Task: estimate the hybrid DFT (HSE06) result for tetragonal Bi₂La₂PdPt (I-42d, #122).
Answer: ΔEf -1.2 eV/atom

Q: What does hybrid DFT (HSE06) give for hexagonal K₂O₄Os (P-62m, #189)?
A: The ΔEf is -1.4 eV/atom.

Task: estimate the r2SCAN+rVV10 result for monoclinic Lu₂O₆RbTa (Cm, #8).
Answer: ΔEf -3.4 eV/atom

Q: What does DFT (PBE) give for tetragonal BeP₂Si (P-4m2, #115)?
A: The ΔEf is -0.4 eV/atom.